Calculated properties

r2SCAN meta-GGA predicts that ordered Ta$_{0.5}$Nb$_{0.5}$Ge$_2$ [C2/m, No. 12] has an E$_{form}$ of -0.20 eV per atom.
r2SCAN meta-GGA predicts that Au1 Ge1 Mg2 Sr1 [I4mm, No. 107] has a cell volume per atom of 23.3 Å^3/atom.
r2SCAN meta-GGA predicts that Al1 Au6 Zn2 [C2/m, No. 12] has a ρλ product along the least favorable axis of 15.7 ×10⁻¹⁶ Ω m².
r2SCAN+rVV10 gives Cd4 S1 Se1 Te2 [I-42m, No. 121] an electron effective mass m* of 0.11 m₀.
r2SCAN meta-GGA gives Cs2 Mg1 P2 Zn1 [Ibam, No. 72] a r2SCAN band gap before spin-orbit correction of 1.10 eV.
r2SCAN+rVV10 gives Na2 Pb3 Te6 Th1 [C2/m, No. 12] a 6s orbital population per Pb atom (occupied states) of 2.0, a centre of gravity of the occupied Pb 6s states with respect to the top of the valence band of -7.36 eV, a 6p orbital population per Pb atom (occupied states) of 1.7, a 6d orbital population per Th atom (occupied states) of 2.4, a 5f orbital population per Th atom (occupied states) of 0.6 and a centre of gravity of the occupied Th 5f states with respect to the top of the valence band of -1.12 eV.
r2SCAN meta-GGA predicts that Pd1 Ru1 Sn2 Sr1 [P4/nmm, No. 129] has a total DOS at the Fermi energy calculated with SOC of 0.54 per eV per atom.
HSE06 hybrid DFT gives ordered VBr$_{1.5}$Cl$_{0.5}$ [C2/m, No. 12] a calculated band-gap energy of 4.03 eV.
r2SCAN+SOC gives C$_3$H$_4$N$_4$O$_2$ [P2$_1$/c, No. 14] an E$_g$ (r2SCAN+SOC) of 4.88 eV.
r2SCAN meta-GGA predicts that Ag1 Pt1 Sr3 [P2$_1$/c, No. 14] has a cell volume per atom of 33.8 Å^3/atom.
r2SCAN+rVV10 predicts that Cs3 I9 Y2 [P6$_3$/mmc, No. 194] has a hole effective mass in the ab plane of 1.4 m₀ and a m$_h$* along c of 4.9 m₀.
r2SCAN meta-GGA gives B2 Fe2 Y1 [P-1, No. 2] (remark: metallic, and in good metals electrons carry most of the heat) a Pugh's ductility index (B/G) of 1.60, a longitudinal sound velocity of 6.10 km s⁻¹, a v$_t$ of 3.56 km s⁻¹, a Debye velocity of 3.95 km s⁻¹, a Debye temperature θ$_D$ of 508 K and a theoretical minimum κ$_L$ of 1.4 W/(m K).
r2SCAN meta-GGA gives Al1 Ba1 Ca1 [I4mm, No. 107] a N(E$_F$) of 0.36 per eV per atom.
r2SCAN meta-GGA predicts that As2 Co1 Ni1 Zr4 [Pm, No. 6] has a shear modulus μ of 83.1 GPa, a modulus of elasticity in tension of 209 GPa, a Poisson ratio of 0.26, a mass density of 7.42 g/cm³, a bulk modulus (K) of 144 GPa and an elastic anisotropy index Aᵁ of 0.29.
r2SCAN meta-GGA predicts that YNi2In [P63/mmc] has a shear modulus μ of 38.1 GPa, a modulus of elasticity in tension of 101 GPa, a Poisson ratio of 0.32, a mass density of 7.57 g/cm³, a bulk modulus (K) of 91.9 GPa and an elastic anisotropy index Aᵁ of 0.21.
r2SCAN+rVV10 gives AcPS [Pnma] an E$_{form}$ of -1.91 eV per atom.
HSE06 hybrid DFT predicts that As1 Cl1 Rb4 [I4$_1$/amd, No. 141] has a calculated band-gap energy of 0.54 eV.
r2SCAN meta-GGA gives MnRhPtIn [I-4m2] a net magnetic moment μ of 0.00 Bohr magnetons per atom.
r2SCAN meta-GGA predicts that Co7Ni2 [P-31m] has a cell volume per atom of 10.7 Å^3/atom.
r2SCAN meta-GGA predicts that Au1 Ba3 Ge2 In3 [P-62m, No. 189] has a N(E$_F$) of 0.34 per eV per atom.
r2SCAN meta-GGA predicts that B4 Ca1 O12 Sc3 [R32, No. 155] has a 3d orbital population per Sc atom (occupied states) of 1.1, an occupied Sc 3d band centre relative to E$_F$ of -3.07 eV, a 2p orbital population per B atom (occupied states) of 1.0, an occupied B 2p band centre relative to E$_F$ of -4.24 eV, a 2p orbital population per O atom (occupied states) of 4.9 and an occupied O 2p band centre relative to E$_F$ of -2.58 eV.
r2SCAN+U predicts that Al2 Mn1 O6 Ti1 [R3, No. 146] has a shear modulus μ of 105 GPa, a modulus of elasticity in tension of 270 GPa, a Poisson ratio of 0.29, a mass density of 4.40 g/cm³, a bulk modulus (K) of 210 GPa and an elastic anisotropy index Aᵁ of 0.32.
r2SCAN meta-GGA predicts that Ac2 O2 S1 [P-3m1, No. 164] has a cell volume per atom of 22.1 Å^3/atom.
r2SCAN meta-GGA predicts that Ge1 O4 Sr2 [Fddd, No. 70] has a b-axis hole mass m$_h$,b of 2.8 m₀, a hole effective mass along a of 2.8 m₀ and a m$_h$* along c of 3.5 m₀.